Simulation summary

compound	case	method	remark	result
a-HfO2 (F coverage: 6.7 nm⁻²)	reaction MoCl5 → MoCl4* + Cl* at a full inhibitor layer of butanethiol (bound by BuSH + F* → C4H9S* + HF; 4.2 per nm²), 1.19 nm² supercell	rev-vdW-DF2//r2SCAN+rVV10	not checked against measurements; one patch of a glass that a learned potential made; the slab has a lower form	adsorbed-product state energy with respect to the isolated reactants -1.18 eV
amorphous SiO2 surface with an OH density of 4.1 nm⁻²	reaction C8H11O2Si* + H2O → C8H12O3Si + H* at a full inhibitor layer of trimethoxy(phenyl)silane (bound by SiPh(OMe)3 + H* → SiC8H11O2* + CH4O; 2.1 per nm²), 1.45 nm² surface unit cell, gas-phase pressure of 10 Pa	transition-state theory on HSE06-D3(BJ)//r2SCAN+rVV10	r2SCAN+rVV10 missed its lab check on layers' densities and losses; one patch of a glass that a learned potential made; the slab has a lower form	Arrhenius-form activation energy for release of the gaseous product from the surface at 250 °C 0.89 eV; log10 of the desorption rate constant of the gaseous product in s⁻¹ at 250 °C 10.4